Computed values

Q: What does LDA give for the Ruddlesden–Popper (RP) compound Sr2TiO4 (pseudomorphic (001) layer, equibiaxial strain 0%, crystal symmetry I4/mmm) (remark: not checked against measurements)?
A: The strain energy E_strain relative to the zero-stress cell is 0.0 meV per formula unit and the ⟨σ∥⟩ (tension positive) is 0.0 GPa.

Q: What does rev-vdW-DF2//r²SCAN+rVV10 give for the reaction MoCl5 → MoCl4* + Cl* on wurtzite-type CoO(0001) surface with a bridging OH coverage of 5.7 nm⁻² (model of the native oxide of Co) (1.40 nm² supercell) (remark: not checked against measurements; its electronic state is in doubt; other bonds change too; this method nearly closes the oxide's gap)?
A: The ΔE_rxn (separated reactants → adsorbed products, surface annealed) is -3.93 eV.

Q: What does r²SCAN+rVV10//rev-vdW-DF2 give for adsorbed CO on the Co/Si-terminated (100) surface of CoSi (surface cell area 1.17 nm²) (remark: not checked against measurements; a forced packing, past saturation; the slab's lower magnetic state isn't used)?
A: The average adsorption energy per adsorbate at a coverage of 13.7 nm⁻² (negative if bound) is -0.99 eV and the average adsorption energy per adsorbate at a coverage of 15.4 nm⁻² (negative if bound) is -0.73 eV.

Task: estimate the rev-vdW-DF2 result for AlH2(Me-amd) adsorbed on Al/Ir-terminated IrAl(110) (Me-amd: N,N'-dimethylacetamidinate) (remark: this method missed its lab check on binding energies; a bond is so stretched that an adsorbate may be little more than its pieces).
Answer: Gibbs free energy change on adsorption (harmonic) at 200 °C and 10 Pa -2.54 eV, Gibbs free energy change on adsorption (harmonic) at 300 °C and 10 Pa -2.27 eV and Gibbs free energy change on adsorption (harmonic) at 400 °C and 10 Pa -2.00 eV